Compound, Symmetry, System, Functional, Result
La₃Au₃Bi₄, I-43d, Auᵢ defect, DD-RSH-CAM, (+1/0) donor level above the valence band 0.57 eV; (+1/0) donor level below the conduction band 0.00 eV
Ta2RuPtSn2, I-42d, Sn vacancy, DD-RSH-CAM, (+2/+1) double donor level above the valence band 0.39 eV; (+2/+1) double donor level below the conduction band 0.88 eV; (+1/0) donor level above the valence band 0.53 eV; (+1/0) donor level below the conduction band 0.73 eV; (0/-1) acceptor level above the valence band 0.74 eV; (0/-1) acceptor level below the conduction band 0.53 eV